Computed values

CoNi3Si8 [Pm-3m]
functional: PW91
average DOS within approximately ±0.4 eV of the Fermi level: 0.211 states/eV per atom

MoNbTe4 [P-6m2], neutral vacancy on the Nb sublattice (V_Nb), periodic cell with 24 atoms
functional: r2SCAN
average DOS within approximately ±0.4 eV of the Fermi level: 0.293 states/eV per atom

Ta3CN2 [Imm2]
functional: PBEsol
average DOS within approximately ±0.4 eV of the Fermi level: 0.394 states/eV per atom

Si5C3Ge2 [Imm2], Ga substituting for Si (site 3 of 3), 20% Ga
functional: PBEsol
remark: doubtful
average DOS within approximately ±0.4 eV of the Fermi level: 0.082 states/eV per atom

Hf6O [P-31c], P substitutional on O (P_O), 1-in-6 replacement
functional: r2SCAN+rVV10
average DOS within approximately ±0.4 eV of the Fermi level: 0.524 states/eV per atom

PdCd3 [Pm-3m], Fe substitutional on Pd (Fe_Pd), 1-in-8 replacement
functional: RPBE
average DOS within approximately ±0.4 eV of the Fermi level: 0.352 states/eV per atom
spin polarization around the Fermi energy: -12.52 %
largest local spin magnetic moment μ_spin: 2.668 μB

YHf2Zr [Pmm2], neutral Hf-on-Zr antisite, 32-atom cell
functional: PBEsol
average DOS within approximately ±0.4 eV of the Fermi level: 0.962 states/eV per atom

NbWSe4 [Pmmn], neutral interstitial Li (Li_i), periodic cell with 24 atoms
functional: LDA
remark: doubtful
average DOS within approximately ±0.4 eV of the Fermi level: 0.377 states/eV per atom

α-ZrSi [Pnma], neutral Zr vacancy, 32-atom cell
functional: LDA
average DOS within approximately ±0.4 eV of the Fermi level: 0.408 states/eV per atom

Al4PBi2Sb [P3m1]
functional: SCAN
average DOS within approximately ±0.4 eV of the Fermi level: 0.047 states/eV per atom

LiAg3 [I4/mmm], Ni substituting for Ag (site 1 of 2), 16.7% Ni
functional: PBEsol
average DOS within approximately ±0.4 eV of the Fermi level: 0.370 states/eV per atom

Hf3ZrNb4N8 [P-6m2], neutral vacancy on the N sublattice (V_N) (next to 3 Hf and 3 Nb), periodic cell with 32 atoms
functional: PBEsol
average DOS within approximately ±0.4 eV of the Fermi level: 0.377 states/eV per atom